With r2SCAN+rVV10, we obtain for the band of the symmetric Si-C stretch of CH3 bonded to Si (mixed with the rock of CH3 bonded to Si; motion of the slab's own bonds; one mode per cell) on amorphous SiO2 with 4.1 Si-CH3 per nm² (in-plane cell area of 1.5 nm²) (remark: such values missed their lab check in r2SCAN+rVV10; one small patch, and a learned potential made the glass; less sure, as it couples to atoms that were held) a wave number (harmonic) of 695 cm^-1 and a harmonic vibrational frequency upon H-to-D isotopic substitution of 595 cm^-1.
With HSE06 at r2SCAN's lattice, we obtain for interstitial Fe next to interstitial H in diamond cubic Si (Fd-3m) (charge +2, Cs symmetry, local vibrational mode: the only one found about its light atoms, an asymmetric Si-H-Si stretch) (remark: further local modes may be missing; rough, as the stretch pulls hard on its neighbours) a harmonic wavenumber for a supercell of 64 lattice sites with single-k-point sampling of 2067 cm^-1.
Calculations on a nearest-neighbor C_Si–Hf_Si pair in beta-silicon nitride (charge -3, C1 symmetry, local vibrational mode: the 2nd highest of 2 found about its light atoms) with RPBE at r2SCAN's lattice (remark: the defect has a further local mode, which wasn't calculated; may lie within the host's longitudinal optical band) yield a wave number within the harmonic approximation of 1127 cm^-1.